DFT results

Q: What does r²SCAN+rVV10 give for a Cl atom (in Cl2Ga; bonded to Ga) of reacted GaCl3 (split into Cl2Ga (on Ni and Si) and Cl (on Si)) on clean NiSi(010) slab (Miller indices referred to the Pnma cell with b shortest) (coverage 0.89 per nm²) (remark: the thin slab distorts; the surface is metastable, as it has a lower form; other products may be lower)?
A: The length of the Cl–Ga bond is 2.15 Å and the height relative to the topmost heavy atom of the surface before adsorption is 3.7 Å.